{"formula": "Al16Ir7Ti6", "sg": "Fm-3m, no. 225", "case": "gallium substituting for aluminum (13-fold site), on 1 of 16 sublattice sites", "xc": "DFT-HSE06", "remark": "doubtful", "density of states within about 0.4 eV of the Fermi level [states/eV per atom]": 0.384}
{"formula": "Ti2ZrN", "sg": "Cmmm, no. 65", "case": "tin substituting for titanium, on 1 of 18 sublattice sites", "xc": "DFT-r2SCAN", "density of states within about 0.4 eV of the Fermi level [states/eV per atom]": 0.594}
{"formula": "α-Cr2Ti", "case": "manganese substituting for titanium, on 1 of 8 sublattice sites", "xc": "SOGGA", "density of states within about 0.4 eV of the Fermi level [states/eV per atom]": 0.776, "spin polarisation near the Fermi level [%]": 14.59, "net spin moment of the cell [μB]": 1.343, "largest spin moment on one atom [μB]": 1.966}
{"formula": "V7Ta3Ge6", "sg": "P-62m, no. 189", "xc": "DFT-HSE06", "density of states within about 0.4 eV of the Fermi level [states/eV per atom]": 0.403}
{"formula": "tetragonal CsO2", "sg": "I4/mmm, no. 139", "case": "rubidium substituting for cesium, on 1 of 8 sublattice sites", "xc": "DFT-r2SCAN", "density of states within about 0.4 eV of the Fermi level [states/eV per atom]": 1.482}
{"formula": "B2 CuPd", "case": "rhenium substituting for palladium, on 1 of 16 sublattice sites", "xc": "mBEEF", "remark": "doubtful", "density of states within about 0.4 eV of the Fermi level [states/eV per atom]": 0.732}
{"formula": "Y2IrPd3Ga4", "sg": "P-4m2", "xc": "DFT-PBEsol", "remark": "doubtful: it relaxed to a cell whose proportions differ from the given one's by over 8%", "density of states within about 0.4 eV of the Fermi level [states/eV per atom]": 0.542}
{"formula": "Mo5Nb3", "sg": "Im-3m, no. 229", "case": "tin substituting for niobium, on 1 of 12 sublattice sites", "xc": "DFT-r2SCAN", "density of states within about 0.4 eV of the Fermi level [states/eV per atom]": 0.648}
{"formula": "Nb6C3N", "sg": "R3, no. 146", "xc": "DFT-HSE06", "density of states within about 0.4 eV of the Fermi level [states/eV per atom]": 0.370}
{"formula": "SnAu5Y6", "sg": "Cmmm, no. 65", "case": "neutral tin on the gold site (site 2 of 3), 36 atoms/cell", "xc": "rev-vdW-DF2", "density of states within about 0.4 eV of the Fermi level [states/eV per atom]": 0.766}
{"formula": "orthorhombic Cu2GeSe3", "sg": "Imm2", "case": "Cl substituting for Se (next to 3 Cu and 1 Ge), 1 in 15", "xc": "DFT-r2SCAN", "density of states within about 0.4 eV of the Fermi level [states/eV per atom]": 0.281}
{"formula": "Ru4Ir5", "sg": "I4/mmm", "xc": "DFT-PBEsol", "density of states within about 0.4 eV of the Fermi level [states/eV per atom]": 0.915}
{"formula": "FeZr6As2", "sg": "P-62m, no. 189", "xc": "MS1", "density of states within about 0.4 eV of the Fermi level [states/eV per atom]": 0.889}
{"formula": "TiFePt14", "sg": "P4/mmm", "case": "neutral Pt vacancy (site 4 of 5), 32-atom cell", "xc": "DFT-r2SCAN", "density of states within about 0.4 eV of the Fermi level [states/eV per atom]": 0.906, "spin polarisation near the Fermi level [%]": -0.36, "net spin moment of the cell [μB]": 10.02, "largest spin moment on one atom [μB]": 3.564}
{"formula": "MnCoB2", "sg": "Pmc21", "xc": "DFT-r2SCAN", "density of states within about 0.4 eV of the Fermi level [states/eV per atom]": 0.447, "spin polarisation near the Fermi level [%]": -45.44, "largest spin moment on one atom [μB]": 2.188}
{"formula": "half-Heusler PtYbSb", "case": "neutral ytterbium on the platinum site, 24 atoms/cell", "xc": "DFT-HSE06", "density of states within about 0.4 eV of the Fermi level [states/eV per atom]": 0.881}